DFT results

P21/c ZrO2 co-doped with 12.5% Ta on the cation sublattice and 6.25% N on the anion sublattice, stress-free, one quasi-random Zr28Ta4O60N4 cell; r²SCAN+rVV10; monoclinic angle β 99.3 degrees; cell volume per cation 34.72 Å^3
monoclinic (P21/c) HfO2 with Er on 6.25% of the cation sites and compensating vacancies on 1.56% of the O sites, stress-free, one quasi-random Hf30Er2O63 cell; r²SCAN+rVV10; monoclinic angle β 99.3 degrees; cell volume per cation 34.70 Å^3